Computed values

According to HSE06-D3(BJ)//r2SCAN+rVV10 with a ωB97M-V cluster correction, the etch step (*O)3SiCl + HF(g) → (*O)2SiClF + *OH (HF breaking the Si-O back bond) on α-cristobalite SiO2(101) at a single-silanol coverage of 4.9 groups/nm² (A_cell = 1.63 nm²) (remark: r2SCAN+rVV10 missed its lab check on barriers) has a forward barrier from the adsorbed state of 1.65 eV, a transition-state energy relative to the separated reactants of 1.05 eV and an Ea,rev of 0.38 eV.
At the r2SCAN+rVV10 level, the reaction SiCl2(g) + Cl* → SiCl3* (insertion in a surface bond) at a surface Si atom on chlorine-terminated Si(001)-2×1 surface (in-plane supercell area 2.36 nm²) (remark: not checked against measurements) shows an Ea (relative to the adsorbed state) of 0.31 eV, a transition-state energy relative to the separated reactants of 0.03 eV, an Ea,rev of 1.70 eV and an energetic span of the reaction path (largest rise from any state to a later one) of 0.31 eV.